Computed values

Ca5(PO4)3Br [P63/m] by r²SCAN → elastic modulus c$_{11}$ 121 GPa, elastic modulus c$_{12}$ 31.5 GPa, elastic modulus c$_{13}$ 62.7 GPa, elastic modulus c$_{33}$ 177 GPa, elastic modulus c$_{44}$ 42.1 GPa
LaY$_3$Mo$_4$O$_{14}$ [P$\bar{1}$] by r2SCAN+U → elastic modulus c$_{44}$ 89.6 GPa, elastic modulus c$_{55}$ 86.2 GPa, elastic modulus c$_{66}$ 95.3 GPa, elastic modulus c$_{14}$ -4.5 GPa, elastic modulus c$_{15}$ -6.2 GPa, elastic modulus c$_{16}$ -1.4 GPa